{"formula": "CsCl-type NpAs", "sg": "Pm-3m", "case": "(110) surface, 9.7 Å film", "xc": "DFT-PBEsol", "electron work function [eV]": 3.8}
{"formula": "Y3IrNi2Al3", "sg": "P-62m", "case": "(10-10) surface, 12.1 Å film", "xc": "DFT-PBEsol", "electron work function [eV]": 3.2}
{"formula": "(001) CuPtSb surface", "sg": "Cmce", "case": "d_slab = 12.9 Å", "xc": "DFT (r2SCAN)", "electron work function [eV]": 4.7}
{"formula": "(101) Cu₄As surface", "sg": "I4/m", "case": "d_slab = 9.3 Å", "xc": "DFT (r2SCAN)", "electron work function [eV]": 4.2}